Simulation summary

* SiO2 [#92], at 4 GPa: r²SCAN (remark: doubtful) ΔH relative to P63/mmc -101.6 meV/atom